Within scalar-relativistic PBE0, an isolated pair of neutral Na and Cs atoms (lowest electronic state found, relative to the separate atoms) (remark: not checked against measurements) is found to have a pair potential V(r) at r = 0.6 Å of 682.8 eV, a pair potential V(r) at r = 0.7 Å of 423.4 eV, a pair potential V(r) at r = 0.8 Å of 262.7 eV, a pair potential V(r) at r = 0.9 Å of 166.3 eV, a pair potential V(r) at r = 1 Å of 109.2 eV and a pair potential V(r) at r = 1.1 Å of 74.67 eV.

Boron incorporated on the antimony sublattice in orthorhombic antimony triselenide (substituting at Wyckoff site 4c with 6 Se around it at a mean 2.95 Å, best-case growth environment for doping, B at -0.44 eV and Sb at -0.67 eV versus their elemental reservoirs) was studied in r²SCAN+rVV10 with HSE06 band edges (remark: not checked against measurements), where its formation energy in the 0 charge state with the Fermi level at the valence band maximum equals 0.91 eV and its E_form (EF at midgap) equals 0.91 eV.

Within rev-vdW-DF2, the reaction Ta(NH)I2* → Ta(NH)I* + I* on N-terminated ε-TaN(10-11) is found to have a stretched Ta-I bond length in the TS geometry (bond breaking) of 3.33 angstrom, an absolute value of the transition-state imaginary frequency, frozen slab of 42 cm-1, a net Bader charge of the adsorbate at the transition state of -0.46 e and a ΔZPE‡ (forward) of -0.01 eV.

Within transition-state theory on ωB97M-V//r²SCAN+rVV10, the reaction N-H* + HfCl4 → N-HfCl3* + HCl at a full inhibitor layer of acetic acid (bound by AcOH + NH2* → C2H3O2* + NH3; 4.3 per nm²), less one molecule per cell, on amorphous Si3N4, surface groups: 4.3 NH2/nm² + 4.3 NH/nm² (1.16 nm² supercell, gas pressure 10 Pa) (remark: not checked against measurements; its edge-sharing tetrahedra may be unusually reactive; one patch of a glass that a learned potential made; the slab has a lower form; with estimated vibrations) is found to have a log10(r_net / s⁻¹) per site at 150 °C, competing reactions neglected of -6.3, a log10(r_net / s⁻¹) per site at 250 °C, competing reactions neglected of -2.6 and a log10(r_net / s⁻¹) per site at 350 °C, competing reactions neglected of 0.0.

Within r²SCAN, LuOsB2 [Pnma] (r2SCAN structure, axes b < a < c) is found to have a ρ₀λ product along a (constant mean free path approximation) of 27.6 ×10⁻¹⁶ Ω m², a ρλ along the b axis at constant λ of 32.6 ×10⁻¹⁶ Ω m², a product of bulk resistivity and electron mean free path for current along c, with constant mean free path of 34.7 ×10⁻¹⁶ Ω m² and a resistivity scaling figure of merit ρλ (constant-λ approximation, from orientation-averaged σ) of 31.3 ×10⁻¹⁶ Ω m².

An O atom (bonded to 2 In, 1 Ga and 1 Zn; 3.63 Å from the defect) at an O vacancy holding one H (charge -1; as H on metal; the missing O was bonded to 2 In and 2 Zn; nearest metals Zn at 1.9 Å, In at 1.9 Å, Zn at 2.3 Å, In at 2.6 Å and Zn at 3.7 Å) in amorphous In-Ga-Zn-O (In:Ga:Zn = 2:1:3) was studied in LAK on r²SCAN geometries (remark: such values missed their lab check; a learned potential made the glass; it may ionize in a larger cell; metals trap two of the electrons, and in HSE06 such forms are almost never as stable as charge +1; the sign means little, as η is near 1), where its C_Q(¹⁷O) equals -1.81 MHz.

the gas-phase reaction Ti(C5Me5)(OMe)3 + H2O → Ti(OH)(OMe)3 + C5Me5H was studied in PBE0-D3(BJ), where its magnitude of the imaginary frequency at the transition state equals 858 cm-1, its TS O-H bond distance (cleaving bond) equals 1.321 angstrom, its TS Ti-C bond distance (cleaving bond) equals 3.512 angstrom, its internuclear distance of the partially formed C-H bond in the activated complex equals 1.292 angstrom and its internuclear distance of the partially formed Ti-O bond in the activated complex equals 1.999 angstrom.

Within r²SCAN ΔSCF on HSE06 geometries, a Ga atom (bonded to 4 O at 1.88 to 2.15 Å and 1 N at 2.04 Å; bonded to the added N; 1.1 Å into the amorphous InGaZnO4 from the interface) at an O vacancy with added N (charge +1; 0.1 Å into the amorphous InGaZnO4 from the interface) in a stack of amorphous Al2O3 on amorphous InGaZnO4 (remark: atoms' shifts narrowly missed their lab check; one small model of the interface; includes a wider rearrangement of the stack) is found to have a Ga 2p CLS vs. mean BE inside defect-free a-InGaZnO4 of 0.45 eV.